HSE06 (relaxed in HSE06) predicts that chlorine substituting for oxygen in amorphous Ga2O3 (O site, first coordination shell in the undefected structure: 3 Ga at 1.90, 1.90, 1.98 Å) (remark: a learned potential made the glass; not checked against measurements; one site in one model) has a transition level ε(+/−) measured down from the CBM of -0.20 eV.
ωB97X-D3(BJ) predicts that the gas-phase abstraction reaction of GaF3 with CH3 to give GaF2 and CH3F has a reaction entropy change ΔS at 298 K and a pressure of 1 bar of 13.8 J/(mol K) and a zero-point energy correction to the reaction enthalpy of 18.2 kJ mol⁻¹.
r2SCAN ΔSCF gives a Ga atom (neighbours O at 1.83, 1.85 and 1.88 Å; H at 1.66 Å; nearest metal Zn at 3.06 Å; 1.66 Å from the defect) at an O vacancy holding one H (charge +1; as H on metal; the missing O was bonded to 1 In, 2 Ga and 1 Zn; nearest metals Ga at 1.8 Å, Zn at 1.9 Å, In at 2.6 Å, Ga at 2.9 Å and Ga at 3.3 Å) in non-crystalline In–Ga–Zn oxide with [In]:[Ga]:[Zn] = 1:3:6 (remark: not checked against measurements; a learned potential made the glass; includes a lasting rearrangement of the glass; without the cell's charged background, about 0.2 eV higher per unit of positive charge) an E_B(Ga 2p) − ⟨E_B(Ga 2p, defect-free film)⟩ of 0.39 eV.
DFT-r2SCAN gives an O atom (neighbours Ga at 1.96 Å (which has 3 O), Ga at 2.00 Å (5 O), Zn at 2.04 Å (4 O), In at 2.30 Å (5 O); 2.87 Å from the defect) at an O vacancy (charge +1; the missing O was bonded to 1 In, 2 Ga and 1 Zn; nearest metals Ga at 2.0 Å, In at 2.4 Å, Ga at 2.5 Å, Ga at 2.8 Å and Zn at 2.9 Å) in InGaZnO4 in the amorphous state (remark: not checked against measurements; a learned potential made the glass; it may ionize in a larger cell; this form is never the stable one in HSE06) an A_iso(¹⁷O) of -96.0 MHz, a ¹⁷O HFC tensor principal value of least magnitude of -86.0 MHz, a ¹⁷O hyperfine coupling A_yy (intermediate-magnitude principal value) of -87.0 MHz and a ¹⁷O HFC tensor principal value of greatest magnitude of -114 MHz.
PBE0-D3(BJ)//ωB97X-D3(BJ) (ωB97X-V for some structures) gives the gas-phase oxidative addition MoCp(CO)(NO) + H2 → MoH2Cp(CO)(NO) (remark: the same calculation in ωB97M-V missed its lab check on activation energies) a transition-state enthalpy at 298 K (relative to the separated reactants, quintet path, step 2 of 2) of 180.9 kJ/mol.
rev-vdW-DF2 gives tungsten incorporated substitutionally at one site in the highest atomic plane of the stepped ruthenium (10-15) surface (remark: this method missed its lab check on pure metals) a W_Ru defect formation energy with chemical potentials from solid W and solid Ru of 0.01 eV and an energy of segregation from the corresponding site 3.9 Å deep to this site (negative if favorable) of 0.36 eV.
r2SCAN+rVV10 gives the reaction MoOCl4 → MoOCl3* + Cl* at a full inhibitor layer of acetic acid (bound by AcOH → C2H3O2* + ½ H2; 7.4 per nm²), less one molecule per cell, on clean W(110) (surface cell area 1.48 nm²) (remark: the inhibitors move aside, over an unknown barrier) a d(Mo–Cl) of the reacting pair at the TS of 2.95 angstrom and a d(Cl–W) of the reacting pair at the TS of 2.51 angstrom.
rev-vdW-DF2//r2SCAN+rVV10 gives the reaction Mo(MeCp)(CO)2(NO) → O* + C8H7MoNO2* (Mo(MeCp)(CO)2(NO) = dicarbonyl(methylcyclopentadienyl)(nitrosyl)molybdenum) at a full inhibitor layer of butanethiol (bound by BuSH → C4H9S* + ½ H2; 5.6 per nm²) on bare (100) face of TiN (surface cell area 1.78 nm²) (remark: not checked against measurements; a structure isn't fully relaxed; the inhibitors move aside, over an unknown barrier; the reference layer relaxed to a lower form; the top may be a constrained point on the way into the layer) a ΔE_TS (vs. separated reactants) of 5.90 eV and a TS energy on the inhibited surface relative to that on the uninhibited surface, each at its best site of 7.66 eV.
ωB97X-D3(BJ) gives gaseous CoCl2(tmeda)⁻ (triplet, anion of: dichloro(tetramethylethylenediamine)cobalt) a q_Hirshfeld(Co) of -0.04 e, a Hirshfeld charge per Cl atom of -0.49 e, a Hirshfeld charge on the tetramethylethylenediamine ligand of 0.02 e, a Hirshfeld spin population on the Co atom of 1.91, a per-atom Cl Hirshfeld spin population of 0.02 and a Hirshfeld spin population on the tetramethylethylenediamine ligand of 0.05.
ωB97M-V//ωB97X-D3(BJ) gives the gas-phase oxidative addition of NH3 to Ir(CH2CHCH2)(CO)2 to form IrH(CH2CHCH2)(NH2)(CO)2 (remark: this method missed its lab check on activation energies) a singlet TS enthalpy relative to isolated reactants (T = 298 K) of 136.7 kJ mol⁻¹.
HSE06 ΔSCF on r2SCAN+rVV10 geometries predicts that an N atom (in C8H19N2OW; bonded to C and W; one of 2 alike) of the adsorbed product of the step O-W(NtBu)2(NMe2)* + H2O → O-W(NtBu)2(OH)* + HNMe2 (earlier: W(NtBu)2(NMe2)2 binds at O-H and loses NMe2 as HNMe2) on low-cristobalite SiO2 (101) facet terminated by single silanols at 4.9/nm² (surface coverage 0.61 nm⁻²) (remark: its lab check passed, but had no case like this; the product may have lower forms) has a N 1s BE (vs. E_vac of the adsorbate-free surface, one-point calibration to experiment) of 402.79 eV.
DFT-r2SCAN predicts that the Ge_C defect in β-SiC (uncharged) has an on-site IFC of Ge (isotropic) of 27.5 eV/Å².
DFT-r2SCAN gives an O atom (bonded to 2 In and 1 Ga; to 2 In and 2 Ga without the defect; 3.12 Å from the defect) at interstitial H (charge -1; as H on metal; nearest metals Ga at 1.7 Å, In at 2.0 Å, In at 2.7 Å, Ga at 3.0 Å and In at 3.6 Å) in amorphous In-Ga oxide (In:Ga = 1:1) (remark: not checked against measurements; a learned potential made the glass; usually not the lowest form at this charge; without the cell's charged background, about 0.2 eV higher per unit of positive charge; with the core hole its sign may differ) an initial-state ΔBE(O 1s) vs. the O mean in the defect-free film of -0.18 eV and an O 1s binding energy shift in the initial-state approximation, relative to the same atom without the defect of -0.29 eV.
scalar-relativistic r2SCAN predicts that the tellurium–lanthanum neutral-atom pair in isolation (Φ = V/V_C, with V_C the bare-nucleus Coulomb repulsion, lowest electronic state found) (remark: not checked against measurements; r2SCAN's free La atom has a configuration that isn't the lowest in CCSD(T)) has a φ(r = 2 Å) of 0.000236, a φ(r = 2.2 Å) of -3.49e-05 and a φ(r = 2.4 Å) of -0.000187.
ωB97X-D3(BJ) predicts that gaseous Mo(EtCp)2H2⁻ (doublet, anion of: bis(ethylcyclopentadienyl)dihydridomolybdenum) (remark: the ion is at best metastable) has a minimum Mo–C distance between central atom and ligand of 2.223 angstrom, a longest centre–ligand distance r_max(Mo–C) of 2.690 angstrom, a central atom–ligand distance d(Mo–H) of 1.700 angstrom, a EtCp-Mo-EtCp angle of 129 degrees, a smallest EtCp-Mo-H angle of 109 degrees and a largest EtCp-Mo-H angle of 111 degrees.
detailed balance with unit sticking on r2SCAN+rVV10//rev-vdW-DF2 gives MoO2(acac)2 adsorbed on Mo(110) (acac: acetylacetonate) (remark: the same calculation in rev-vdW-DF2 missed its lab check on binding energies; some starts fell apart, so it may be short-lived) a desorption rate constant at 200 °C, log10(k/s⁻¹) of -49.8, a desorption rate constant at 300 °C, log10(k/s⁻¹) of -37.4 and a desorption rate constant at 400 °C, log10(k/s⁻¹) of -28.7.